According to r²SCAN, Li4C3 (space group C2/m) has a formation energy per atom of -0.10 eV/atom.
According to r²SCAN, Ba5Pt3 (space group C2/m) has a computed bandgap of 0.00 eV.
At the r²SCAN level, Sc2Co5B4 (space group Fmmm) shows a bulk modulus K of 213 GPa.
At the r²SCAN level, a (011)-oriented surface of post-perovskite CaRhO3 shows a hydrogen adsorption energy calculated with the r²SCAN functional of -1.94 eV, a CH3 adsorption energy (r2SCAN) of -0.78 eV and a ΔE(H*) − ΔE(CH3*) computed with r2SCAN of -1.16 eV.
According to r²SCAN, ZnAlSbS (space group R3m) has a computed smallest direct gap of 0.26 eV.
At the r²SCAN level, Gd5Si2BO13 (space group Pm) (remark: the magnetic order is undecided) shows a largest local moment of 6.88 Bohr magnetons, a μ0M of 0.32 T and an energy of the lowest non-ferromagnetic order relative to the ferromagnetic state of -1 meV per magnetic atom.
According to r²SCAN, Fe5Al4Si (space group C2/m) has a magnetization M of 0.00 μB/atom.
In experiments on Zn3(AsO4)2 (phase not stated), the density is 4.913 g/cm³ (288 K). According to r²SCAN, Zn3(AsO4)2 (space group P21/c) has a crystallographic density Dx of 4.56 g cm⁻³, a formation energy with respect to competing phases of 6 meV per atom and an E_coh of 4.01 eV/atom.